| compound | space group | system | functional | remark | result | observed |
|---|---|---|---|---|---|---|
| InGa3BBi5 | #160 | - | PBEsol | - | theoretical energy band gap 0.00 eV | - |
| LiH3S2 | C2/m | - | r²SCAN | doubtful | hole effective mass mh* harmonically averaged over directions 1.409 m₀ | - |
| Sr2Bi2O7 | #74 | - | HSE06 | - | d_max from Sr to its first coordination shell 2.944 angstrom | - |
| SnSi6C7 | #119 | - | rev-vdW-DF2 | doubtful: it includes the strain energy of another functional's geometry | formation energy -0.08 eV atom⁻¹ | - |
| ordered Ge1.5Si1.5C | #25 | at 3 GPa | r²SCAN | - | a-axis lattice constant 3.494 angstrom; lattice constant b 3.533 angstrom; lattice constant c 10.03 angstrom; crystal density 4.376 g/cc; avg. NN distance rNN 2.119 angstrom; shortest Si nearest-neighbour distance 2.004 angstrom | - |
| HfNiCuIn | #216 | - | BLYP | without LO-TO splitting | highest phonon wavenumber at q = 0 (without LO–TO splitting) 161 cm-1 | - |
| stannite copper cadmium germanium selenide | - | - | r2SCAN+D3(BJ)-ATM | - | V/N 22.8 Å³/atom | - |
| Zr2CuAl | I4/mmm | - | SCAN | - | density of electronic states g(E) within roughly 0.2 eV on either side of the Fermi level 0.650 states/eV per atom; average band velocity magnitude at EF 3.680 10⁵ m/s | - |
| VTa4NbC6 | #156 | - | PET-MAD-S 1.6 (machine-learned potential) | - | C44 198.5 GPa; Hill-averaged Poisson ratio 0.248; polycrystalline P-wave velocity 6.037 km s⁻¹; polycrystalline shear wave velocity 3.493 km s⁻¹; θD from elastic constants 522.5 K | - |
| Zr2RuZn | #123 | - | vdW-DF3-opt1 | - | density of electronic states g(E) within roughly 0.2 eV on either side of the Fermi level 0.505 states/eV per atom | - |
| Pb3Se4 | #12 | on the lattice of Sn3Se4 | PBEsol | without LO-TO splitting | highest phonon wavenumber at q = 0 (without LO–TO splitting) 161 cm-1 | - |
| BaMgCu2 | #166 | - | PET-OMat-S (machine-learned potential) | without LO-TO splitting | highest phonon wavenumber at q = 0 (without LO–TO splitting) 274 cm-1 | - |
| ordered Sr0.8Ba0.2O | #139 | - | r²SCAN | - | formation energy -2.91 eV atom⁻¹ | - |
| LaTiNi2Zn | #119 | - | r²SCAN | without LO-TO splitting | highest phonon wavenumber at q = 0 (without LO–TO splitting) 220 cm-1 | - |
| Ti4NiPt3Ge4 | #215 | - | r²SCAN | - | K0 165 GPa | - |
| ordered GeS0.25Se0.75 | #47 | - | r²SCAN | - | formation energy -0.13 eV atom⁻¹ | - |
| NbTiVSi6 | #42 | - | PET-OMAD-S (machine-learned potential) | without LO-TO splitting | highest phonon wavenumber at q = 0 (without LO–TO splitting) 350 cm-1 | - |
| Hf2ZrN | #65 | +2.4% uniaxial strain along [010] | HSE06 | - | lowest zone-center optical phonon frequency (negative if imaginary) 101.9 cm-1 | - |
| rubidium hydrosulfide (RbHS) | #63 | +2% biaxial strain in the (001) plane, other dimensions held | RS-DDH | - | theoretical Eg^dir 5.669 eV | - |
| Ga3AlPBiAs2 | Pm | - | r²SCAN | - | average nearest-neighbor distance around As (CN = 4) 2.473 angstrom; average nearest-neighbor distance around Bi (CN = 4) 2.668 angstrom | - |
| Ti3NbC2 | #166 | - | HSE06 | - | V/N 13.3 Å³/atom | - |
| SbNbO4 | #88 | - | r²SCAN | - | formation energy -2.14 eV atom⁻¹ | - |
| BaAgGa3 | #107 | - | PBEsol | - | V/N 22.2 Å³/atom | - |
| Ti2Rh2AsP | P-4m2 | on the lattice of Zr2Rh2AsP | DD-RSH-CAM | - | theoretical Eg^dir 1.393 eV | - |
| RbZnSbI6 | P312 | - | SCAN+rVV10 | - | formation energy -0.90 eV atom⁻¹ | - |
| Rb2Na2HgAs2 | #166 | - | HSE06 | without LO-TO splitting | highest phonon wavenumber at q = 0 (without LO–TO splitting) 237 cm-1 | - |
| Cd3HgZn2Te6 | #156 | - | vdW-DF-C09 | - | V/N 32.8 Å³/atom | - |
| YCoSi | #129 | - | optPBE-vdW | - | V/N 17.6 Å³/atom | - |
| ordered In0.6Al0.2Ga0.2Sb | #8 | - | MN15 | - | theoretical energy band gap 1.24 eV | - |
| Hf2ZrS3Te3 | #156 | - | rVV10 | - | lowest zone-center optical phonon frequency (negative if imaginary) 18.28 cm-1 | - |
| rutile titanium dioxide | - | - | LDA | - | ⟨ε∞⟩ 8.153; polarization-averaged long-wavelength refractive index 2.855; ne − no 0.241 | electronic permittivity = 7.33 (rutile, low temperature), refractive index = 2.9 (rutile, larger of the two principal indices), size of the birefringence = 0.287 (rutile, visible) |
| Mg5PdZn | #123 | - | PBEsol | - | theoretical energy band gap 0.00 eV | - |